Calculated properties

r2SCAN run on calcium magnesium diphosphate (P1̄, No. 2) finished: frequency ω of the strongest infrared-active mode = 1148 cm-1, band strength A of the most intense IR absorption = 1220 km/mol, ΣI_IR = 7298 km/mol, highest LO frequency of the IR-active modes = 1246 cm-1
r²SCAN+rVV10 and r²SCAN run on BiMgBa₂Sb (Cmc2₁, No. 36) finished: frequency ω of the strongest infrared-active mode = 222 cm-1, band strength A of the most intense IR absorption = 198 km/mol, ΣI_IR = 1009 km/mol, highest LO frequency of the IR-active modes = 236 cm-1
r²SCAN+U and HSE06 run on MnAlW2O8 (Pc) finished: frequency ω of the strongest infrared-active mode = 305 cm-1, band strength A of the most intense IR absorption = 1269 km/mol, ΣI_IR = 13720 km/mol, highest LO frequency of the IR-active modes = 878 cm-1
r2SCAN run on ZnTlAsO₄ (P2₁, No. 4) finished: frequency ω of the strongest infrared-active mode = 795 cm-1, band strength A of the most intense IR absorption = 481 km/mol, ΣI_IR = 3544 km/mol, highest LO frequency of the IR-active modes = 881 cm-1
r2SCAN run on TlAlSiO4 (Pnma) finished: frequency ω of the strongest infrared-active mode = 908 cm-1, band strength A of the most intense IR absorption = 926 km/mol, ΣI_IR = 4929 km/mol, highest LO frequency of the IR-active modes = 1196 cm-1
r2SCAN run on cubic Ca₃AsN finished: frequency ω of the strongest infrared-active mode = 368 cm-1, band strength A of the most intense IR absorption = 3799 km/mol, ΣI_IR = 5252 km/mol, highest LO frequency of the IR-active modes = 475 cm-1
r2SCAN run on Cd₂MgS₃ (Cmc2₁, No. 36) finished: frequency ω of the strongest infrared-active mode = 242 cm-1, band strength A of the most intense IR absorption = 329 km/mol, ΣI_IR = 1851 km/mol, highest LO frequency of the IR-active modes = 378 cm-1
r²SCAN+rVV10 and r²SCAN run on titanium azide trichloride (P1̄, No. 2) finished: frequency ω of the strongest infrared-active mode = 2210 cm-1, band strength A of the most intense IR absorption = 1104 km/mol, ΣI_IR = 3457 km/mol, highest LO frequency of the IR-active modes = 2232 cm-1
r²SCAN+rVV10 and r²SCAN run on aluminium arsenite (R3̄, No. 148) finished: frequency ω of the strongest infrared-active mode = 559 cm-1, band strength A of the most intense IR absorption = 2536 km/mol, ΣI_IR = 3929 km/mol, highest LO frequency of the IR-active modes = 854 cm-1
r2SCAN run on IrAsS (Pca2₁, No. 29) finished: frequency ω of the strongest infrared-active mode = 288 cm-1, band strength A of the most intense IR absorption = 122 km/mol, ΣI_IR = 549 km/mol, highest LO frequency of the IR-active modes = 397 cm-1
r2SCAN run on In₄MgCaS₈ (R3m, No. 160) finished: frequency ω of the strongest infrared-active mode = 200 cm-1, band strength A of the most intense IR absorption = 2365 km/mol, ΣI_IR = 6330 km/mol, highest LO frequency of the IR-active modes = 378 cm-1
r²SCAN+U and HSE06 run on MoCrAlO₆ (P4₂nm, No. 102) finished: frequency ω of the strongest infrared-active mode = 571 cm-1, band strength A of the most intense IR absorption = 2523 km/mol, ΣI_IR = 13289 km/mol, highest LO frequency of the IR-active modes = 835 cm-1
r²SCAN+U and HSE06 run on Cr₂Ba₂CsF₁₁ (I4/mmm, No. 139) finished: frequency ω of the strongest infrared-active mode = 529 cm-1, band strength A of the most intense IR absorption = 1656 km/mol, ΣI_IR = 3757 km/mol, highest LO frequency of the IR-active modes = 648 cm-1
r²SCAN+rVV10 and r²SCAN run on CuLaSrSe₃ (Cmcm, No. 63) finished: frequency ω of the strongest infrared-active mode = 147 cm-1, band strength A of the most intense IR absorption = 426 km/mol, ΣI_IR = 1247 km/mol, highest LO frequency of the IR-active modes = 214 cm-1
r2SCAN run on Ga₂Zn₃Se₆ (R3, No. 146) finished: frequency ω of the strongest infrared-active mode = 236 cm-1, band strength A of the most intense IR absorption = 523 km/mol, ΣI_IR = 1982 km/mol, highest LO frequency of the IR-active modes = 271 cm-1
r²SCAN+U and HSE06 run on MnCaF₆ (R3̄, No. 148) finished: frequency ω of the strongest infrared-active mode = 595 cm-1, band strength A of the most intense IR absorption = 1292 km/mol, ΣI_IR = 2766 km/mol, highest LO frequency of the IR-active modes = 721 cm-1